{"compound": "amorphous In-Ga-Zn oxide (In:Ga:Zn = 1:4:1)", "system": "H atom (neighbours Ga at 1.83 Å (which has 4 O); nearest O at 2.64 and 2.74 Å; H at 0.908 Å) at an O vacancy holding two H (charge +1; as H2; the missing O was bonded to 1 In and 2 Ga; nearest metals Ga at 2.1 Å, In at 2.5 Å, Ga at 2.6 Å, Ga at 2.9 Å and Ga at 3.4 Å)", "method": "r²SCAN", "remark": "not checked against measurements; a learned potential made the glass; this form is never the stable one in HSE06", "isotropic ¹H HFCC [MHz]": 122, "A_min(¹H) (hyperfine principal value of smallest magnitude) [MHz]": 101, "A_mid(¹H) (hyperfine principal value of intermediate magnitude) [MHz]": 103, "¹H hyperfine interaction along the principal axis of strongest coupling [MHz]": 162}
{"compound": "WCoB", "space_group": "Pnma", "system": "r2SCAN structure, axes b < a < c", "method": "LAK + Boltzmann transport with a constant mean free path", "remark": "the same calculation in r2SCAN missed its lab check", "ordinary R_H (B ∥ a, B → 0, 295 K) [×10⁻¹⁰ m³/C]": 4.37, "ordinary R_H at 295 K (H ∥ b, low-field limit, negative if electron-like) [×10⁻¹⁰ m³/C]": 5.78, "ordinary Hall coefficient R_0 in the low-field limit (T = 295 K, H ∥ c, negative for electrons) [×10⁻¹⁰ m³/C]": -11.3, "directionally averaged low-field Hall coefficient R_0 at T = 295 K [×10⁻¹⁰ m³/C]": -0.396}